DFT results

## bare ruthenium(0001), reaction TiI4 → TiI3* + I* at a full inhibitor layer of aniline (bound by aniline → C6H6N* + ½ H2; 1.9 per nm²), less one molecule per cell,, at a gas pressure of 10 Pa, in a 1.57 nm² simulation cell
transition-state theory on optB88-vdW//r²SCAN+rVV10 results
remark: not checked against measurements; an unconfirmed saddle; other bonds change too; with estimated vibrations
common logarithm of the net per-site reaction rate in s⁻¹ at 250 °C, competition from other reactions ignored: 4.0
common logarithm of the net per-site reaction rate in s⁻¹ at 400 °C, competition from other reactions ignored: 3.9
common logarithm of the net per-site reaction rate in s⁻¹ at 550 °C, competition from other reactions ignored: 3.9